Calculated properties

With r²SCAN, we obtain for CdHgZnSe3 in Cc a Cd–neighbour distance averaged over the 4 closest atoms of 2.649 angstrom and a Hg–neighbour distance averaged over the 4 closest atoms of 2.671 angstrom.